{"formula": "NbI3", "sg": "C2/c", "xc": "r2SCAN+rVV10", "DOS effective mass m_d* of the conduction band [m₀]": 10, "conduction-band effective DOS at 300 K [cm^-3]": 8.3e+20, "E(next same-spin CB) − E(lowest CB) [eV]": 0.00, "hole eff. mass [m₀]": 0.84, "valence-band density-of-states effective mass [m₀]": 2.8, "N_v at 300 K [cm^-3]": 1.1e+20}
{"formula": "RbTlOsCl6", "sg": "C2", "xc": "r2SCAN+rVV10", "DOS effective mass m_d* of the conduction band [m₀]": 8.7, "conduction-band effective DOS at 300 K [cm^-3]": 6.4e+20, "E(next same-spin CB) − E(lowest CB) [eV]": 0.02, "hole eff. mass [m₀]": 11, "valence-band density-of-states effective mass [m₀]": 10, "N_v at 300 K [cm^-3]": 8.2e+20}